DFT results

According to PBEsol on HSE06 geometries, a missing B atom in BN (F-43m) (charge 0, spin 3/2, about Td symmetry, nucleus: B with 4 N at 1.56 Å, 3.85 Å from the atom with the most spin, mean of 12 alike) has an isotropic ¹¹B hyperfine coupling a of 0.40 MHz, an axial ¹¹B hyperfine coupling b (A∥ = a + 2b) of 0.31 MHz, a quadrupole coupling eQVzz/h of ¹¹B of -0.04 MHz and a net spin on the atom (in its Voronoi cell) of 0.004 electrons.